DFT results

2H-aluminum nitride, Ga–vacancy defect pair (Ga_Al–V_Al), charge -2, spin 1/2, about Cs symmetry, nucleus: N with 2 Al at 1.86 Å and 1 Ga at 1.92 Å, with the most spin | HSE06 hybrid DFT | ¹⁴N A-tensor eigenvalue of smallest magnitude: -3.82 MHz | intermediate-magnitude principal value of the ¹⁴N hyperfine tensor: -4.50 MHz | largest-magnitude principal value of the ¹⁴N hyperfine tensor: 108 MHz | core-polarization contribution to the ¹⁴N isotropic hyperfine coupling constant: -37.4 MHz
α-gallium nitride, Ca–vacancy defect pair (Ca_Ga–V_N), charge +1, spin 1/2, about Cs symmetry, nucleus: N with 4 Ga at 1.90 to 1.97 Å, 1.9 Å from the atom with the most spin, mean of 2 alike | HSE06 hybrid DFT | ¹⁴N A-tensor eigenvalue of smallest magnitude: 5.07 MHz | intermediate-magnitude principal value of the ¹⁴N hyperfine tensor: 5.14 MHz | largest-magnitude principal value of the ¹⁴N hyperfine tensor: 10.2 MHz | core-polarization contribution to the ¹⁴N isotropic hyperfine coupling constant: -1.52 MHz
hexagonal boron nitride, Al–B defect pair (Al_B–B_N), at the measured lattice, charge +3, spin 1/2, about Cs symmetry, nucleus: N with 3 B at 1.52 Å and 1 Al at 1.98 Å, 4.0 Å from the atom with the most spin | HSE06 hybrid DFT | ¹⁴N A-tensor eigenvalue of smallest magnitude: 9.02 MHz | intermediate-magnitude principal value of the ¹⁴N hyperfine tensor: 9.12 MHz | largest-magnitude principal value of the ¹⁴N hyperfine tensor: 12.3 MHz | core-polarization contribution to the ¹⁴N isotropic hyperfine coupling constant: -0.83 MHz